Computed values

* La$_{2}$O$_{3}$ (space group R$\bar{3}$), point defect Sr$_{La}$ (site 2 of 3), site fraction 1/12: WC (remark: doubtful: it includes the strain energy of another functional's geometry) substitution energy E$_{sub}$ 3.42 eV
* PdNiIn$_{4}$ (space group Fmmm): MS-B86bl average DOS within approximately ±0.4 eV of the Fermi level 0.450 states/eV per atom
* ScZr$_{4}$In$_{5}$ (space group P4/mmm): DFT-HSE06 theoretical band-gap energy 0.00 eV
* InGa3AlSb5 (space group Cm), neutral Ga vacancy (site 2 of 3), 30-atom cell: DFT-PBEsol (remark: doubtful: the moment doesn't fit the electron count, so bands are partly filled on this k-mesh) total spin moment m$_{s}$ of the cell 0.555 μB, largest atomic spin magnetic moment 0.052 μB
* In$_{2}$Al$_{2}$PSb$_{3}$(010) (space group Cm), 6.6 Å slab: DFT (LDA) ionization potential 5.15 eV
* CuGaSnSe$_{4}$ (space group I$\bar{4}$): DFT-r2SCAN unit cell dimension a 5.611 Å, lattice parameter c 11.19 Å
* In$_{6}$Al$_{3}$GaP$_{10}$ (space group C2): GFN1-xTB (tight binding) V/N 24.4 A^3/atom
* ScGeTaO$_{6}$ (space group P4$_{2}$nm): DFT-PBEsol (remark: without LO-TO splitting) highest Γ-point phonon frequency 824 cm-1
* PdPtBi2 (space group P-3m1): DFT-PBEsol average DOS within approximately ±0.4 eV of the Fermi level 0.471 states/eV per atom
* Nb$_{2}$Fe$_{3}$Co (space group R$\bar{3}$m), point defect Mn$_{Co}$, site fraction 1/4: PBEsol+DMFT largest screened d-shell local moment in the paramagnetic phase 1.170 μB, largest instantaneous d-shell magnetic moment 2.384 μB
* Sb$_{2}$AsS$_{2}$ (space group C2/m), point defect Pb$_{As}$, site fraction 1/6: DFT (LDA) substitution energy E$_{sub}$ 0.74 eV
* Ag$_{2}$AuGaF$_{6}$(010) (space group C2/m), 4.3 Å slab: HISS theoretical band-gap energy 4.20 eV
* Co$_{3}$N (space group P6$_{3}$22), point defect S$_{N}$, site fraction 1/6: DFT-PBEsol substitution energy E$_{sub}$ 0.66 eV
* H$_{6}$InGaN$_{2}$F$_{6}$ (space group Cm): DFT-PBEsol m$_{e}$* 0.55 mₑ
* SrMg5Pd2 (space group Immm): SevenNet-0 (machine-learned potential) bulk modulus K 46 GPa
* Ni$_{10}$Si$_{2}$Se$_{3}$S (space group Amm2): rev-vdW-DF2 heat of formation -0.43 eV per atom